Q: What does PBEsol give for interstitial boron in an amorphous Al2O3 stack between TiN(001) electrodes, enriched by 5.2 O per nm² (2.5 Å from the electrode's outer plane at interface 1, 8.6×10¹³ per cm²) (remark: one site in one model)?
A: The Bader charge transfer from defect to electrode, in electrons gained by the electrode is 0.96 and the Bader effective charge of the B atom (negative = electrons gained) is 2.35 e.

Q: What does HSE06 give for lanthanum on the silicon site in an amorphous HfO2/amorphous SiO2 stack between TiN(001) electrodes with 1.7 excess oxygen atoms per nm² (9.6 Å from the electrode's outer plane at interface 2 (with the amorphous SiO2) and 1.2 Å from the boundary between the oxides, in the amorphous SiO2, at a site bonded to 4 O, 8.6×10¹³ per cm²) (remark: one site in one model; the defect moves or rebonds away from this site)?
A: The Bader charge transfer from defect to electrode, in electrons gained by the electrode is -0.50, the shortest bond distance from the La atom, to a neighboring O is 2.110 Å and the Bader effective charge of the La atom (negative = electrons gained) is 2.26 e.

Task: estimate the LAK result for N on O's site in a stack of amorphous HfO2 between TiN(001) electrodes (4.5 Å from the electrode's outer plane at interface 1, in the amorphous HfO2, at a site bonded to 3 Hf, 8.6×10¹³ per cm²) (remark: one site in one model; the defect moves or rebonds away from this site).
Answer: Bader charge transfer from defect to electrode, in electrons gained by the electrode -0.40 and Bader effective charge of the N atom (negative = electrons gained) -1.75 e

Task: estimate the r2SCAN result for interstitial O in a stack of amorphous HfO2 between Ru(0001) electrodes (3.0 Å from the electrode's outer plane at interface 1, 10.5×10¹³ per cm²) (remark: one site in one model; includes another atom's leaving its site).
Answer: Bader charge transfer from defect to electrode, in electrons gained by the electrode -0.92, Bader effective charge of the O atom (negative = electrons gained) -1.24 e and shortest bond distance from the O atom, to a neighboring Hf 1.920 Å